r2SCAN+rVV10 predicts that V6MnCo in #65 (biaxially strained by +1.5% in the (010) plane) has an average volume per atom of 12.4 Å³/atom.